Computed values

crystal	theory	remark	intrinsic activation energy of the surface step, from the adsorbed reactant [eV]
the reaction Mo(CH3C(O)CHC(CH2)O)* → Mo* + CH3C(O)CHC(CH2)O* on Mo(321)	optB88-vdW//rev-vdW-DF2	the same calculation in rev-vdW-DF2 missed its lab check	0.75
the reaction RuO(OH)* → RuO* + OH* on Ru(10-15)	rev-vdW-DF2	this method missed its lab check; the barrier may be too low, as DFT didn't follow the whole path	0.29